Calculations on the reaction N-SiH2(SiH3)* + NH3 → N-SiH2(NH2)* + SiH4 (co-reactant's ligand exchange; following N-H* + Si3H8 → N-SiH2(SiH3)* + SiH4; the grafted Si is bonded to one NH of the surface) on NH2/NH-terminated β-Si3N4(0001) (6.0 and 6.0 nm⁻², respectively) (1.50 nm² cell) with r²SCAN+rVV10 (remark: this method missed its lab check on barriers) yield a ΔE‡ relative to the adsorbed reactants of 1.18 eV, an energy of the transition state with respect to the infinitely separated reactants of 0.82 eV, an E(TS) − E(adsorbed products) of 1.60 eV and an effective barrier with desorption included (largest climb from any state to a later one along the reaction path) of 1.18 eV.
Calculations on the reaction (O)2Zr(C5H5)(NMe2)* + H2O → (O)2Zr(C5H5)(OH)* + HNMe2 (co-reactant's ligand exchange; following O-H* + ZrCp(NMe2)3 → O-Zr(C5H5)(NMe2)2* + HNMe2 and then O-H* + O-Zr(C5H5)(NMe2)2* → (O)2Zr(C5H5)(NMe2)* + HNMe2; the grafted Zr is bonded to two O of the surface) on amorphous SiO2 with a surface OH density of 4.1 nm⁻² (1.45 nm² cell) with HSE06-D3(BJ)//r²SCAN+rVV10 (remark: r2SCAN+rVV10 missed its lab check on barriers; a higher saddle may lie on the way; one patch of a glass that a learned potential made; the reference surface relaxed to a lower form) yield a ΔE‡ relative to the adsorbed reactants of 0.64 eV, an energy of the transition state with respect to the infinitely separated reactants of -0.01 eV, an E(TS) − E(adsorbed products) of 0.95 eV and an effective barrier with desorption included (largest climb from any state to a later one along the reaction path) of 0.64 eV.